Computed values

| formula | symmetry | case | theory | remark | result |
|---|---|---|---|---|---|
| 1T-HfS2 | - | Sn dopant on a Hf site (SnHf) | DD-RSH-CAM | - | highest stable defect charge state 0.00 e |
| beta-Ga2O3 | C2/m | Ni on Ga's site, on the 4i site with 6 O neighbours at a mean 2.00 Å | HSE06 | this method missed its lab check | highest stable defect charge state 1 e; minimum stable charge q_min -1 e |